PrFeSi (100) (No. 129), 4.0 Å thick film / DFT (PBEsol) (remark: doubtful) / magnetic moment per atom: 0.35 μB per atom
NbV3Te8 (R-3m), sheet, 1 layer / DFT-LDA / magnetic moment per atom: 0.25 μB per atom